Computed values

PBEsol+DMFT predicts that Fe₃PtN (space group Pm3̄m) has a largest long-lived d-shell local moment in the paramagnetic state of 2.079 Bohr magnetons and a largest instantaneous d-shell moment m_inst of 2.532 Bohr magnetons.